DFT results

tetragonal Pd2RuLa3 (space group P4/mmm), Mössbauer hyperfine parameters of 99Ru / DFT (r2SCAN) / isomer shift against Ru metal (Ru) -0.01 mm/s / quadrupole coupling (Ru) 0.17 mm/s / field gradient Vzz (Ru) 2.14 ×10²¹ V/m² / field gradient's asymmetry (Ru) 0.00
trigonal RuNaCs2Cl6 (space group P-3m1), Mössbauer hyperfine parameters of 99Ru / r²SCAN+rVV10 / isomer shift against Ru metal (Ru) -0.66 mm/s / quadrupole coupling (Ru) 1.35 mm/s / field gradient Vzz (Ru) 17.4 ×10²¹ V/m² / field gradient's asymmetry (Ru) 0.69
orthorhombic Ga4RuLa (space group Pmma), Mössbauer hyperfine parameters of 99Ru / DFT (r2SCAN) / isomer shift against Ru metal (Ru) -0.36 mm/s / quadrupole coupling (Ru) 0.07 mm/s / field gradient Vzz (Ru) 0.92 ×10²¹ V/m² / field gradient's asymmetry (Ru) 0.86
Na2Ba6Cr2Ru2O17 (space group P63/mmc), 99Ru Mössbauer spectrum / DFT (r2SCAN) / isomer shift against Ru metal (Ru) 0.09 mm/s / quadrupole coupling (Ru) -0.12 mm/s / field gradient Vzz (Ru) -1.55 ×10²¹ V/m² / field gradient's asymmetry (Ru) 0.12
Ag3Cd2RuO6 (space group C2/m), 99Ru Mössbauer spectrum / DFT (r2SCAN) / isomer shift against Ru metal (Ru) 0.04 mm/s / quadrupole coupling (Ru) 0.21 mm/s / field gradient Vzz (Ru) 2.76 ×10²¹ V/m² / field gradient's asymmetry (Ru) 0.01
tetragonal SnTaRu2 (space group I4/mmm), Mössbauer hyperfine parameters of 99Ru / DFT (r2SCAN) / isomer shift against Ru metal (Ru) -0.48 mm/s / quadrupole coupling (Ru) -0.02 mm/s / field gradient Vzz (Ru) -0.32 ×10²¹ V/m² / field gradient's asymmetry (Ru) 0.00
orthorhombic GaRu2ScC (space group Cmcm), Mössbauer hyperfine parameters of 99Ru / DFT (r2SCAN) / isomer shift against Ru metal (Ru) -0.23 mm/s / quadrupole coupling (Ru) -0.48 mm/s / field gradient Vzz (Ru) -6.22 ×10²¹ V/m² / field gradient's asymmetry (Ru) 0.53
Ba4MnRuO8 (space group Cmmm), 99Ru Mössbauer spectrum / DFT (r2SCAN) / isomer shift against Ru metal (Ru) 0.00 mm/s / quadrupole coupling (Ru) -0.08 mm/s / field gradient Vzz (Ru) -1.01 ×10²¹ V/m² / field gradient's asymmetry (Ru) 0.09
tetragonal RuMnSr4O8 (space group P4/mmm), Mössbauer hyperfine parameters of 99Ru / DFT (r2SCAN) / isomer shift against Ru metal (Ru) -0.19 mm/s / quadrupole coupling (Ru) 0.58 mm/s / field gradient Vzz (Ru) 7.52 ×10²¹ V/m² / field gradient's asymmetry (Ru) 0.80
La2Ru2Ga2B (space group C2/m), 99Ru Mössbauer spectrum / DFT (r2SCAN) / isomer shift against Ru metal (Ru) -0.15 mm/s / quadrupole coupling (Ru) 0.51 mm/s / field gradient Vzz (Ru) 6.62 ×10²¹ V/m² / field gradient's asymmetry (Ru) 0.28
K2In2RuO6 (space group C2/m), 99Ru Mössbauer spectrum / DFT (r2SCAN) / isomer shift against Ru metal (Ru) -0.25 mm/s / quadrupole coupling (Ru) 1.20 mm/s / field gradient Vzz (Ru) 15.4 ×10²¹ V/m² / field gradient's asymmetry (Ru) 0.19
La4Ru2Ag3 (space group C2/c), 99Ru Mössbauer spectrum / DFT (r2SCAN) / isomer shift against Ru metal (Ru) -0.10 mm/s / quadrupole coupling (Ru) -0.82 mm/s / field gradient Vzz (Ru) -10.6 ×10²¹ V/m² / field gradient's asymmetry (Ru) 0.52
orthorhombic Pt2RuLa4 (space group Pbam), Mössbauer hyperfine parameters of 99Ru / DFT (r2SCAN) / isomer shift against Ru metal (Ru) 0.39 mm/s / quadrupole coupling (Ru) -0.40 mm/s / field gradient Vzz (Ru) -5.11 ×10²¹ V/m² / field gradient's asymmetry (Ru) 0.71
cubic RuFe4Ta (space group F-43m), Mössbauer hyperfine parameters of 99Ru / DFT (r2SCAN) / isomer shift against Ru metal (Ru) -0.18 mm/s / quadrupole coupling (Ru) 0.00 mm/s
Ca4Pu3RuN8 (space group R-3m), 99Ru Mössbauer spectrum / DFT (r2SCAN) / isomer shift against Ru metal (Ru) -0.70 mm/s / quadrupole coupling (Ru) -0.61 mm/s / field gradient Vzz (Ru) -7.81 ×10²¹ V/m² / field gradient's asymmetry (Ru) 0.00
hexagonal GaRu3Y2 (space group P63/mmc), Mössbauer hyperfine parameters of 99Ru / DFT (r2SCAN) / isomer shift against Ru metal (Ru) -0.03 mm/s / quadrupole coupling (Ru) -0.46 mm/s / field gradient Vzz (Ru) -6.00 ×10²¹ V/m² / field gradient's asymmetry (Ru) 0.70